An Al<sub>Hf</sub>-Ti<sub>Hf</sub> pair in m-HfO<sub>2</sub> (charge -1, atom: Ti with 7 O at 1.89 to 2.32 Å, part of the defect) was studied in HSE06 ΔSCF on r2SCAN geometries (remark: such values missed their lab check, which had only other elements), where its Ti 2p binding energy minus that of titanium substituting for hafnium in charge state 0 equals -0.31 eV.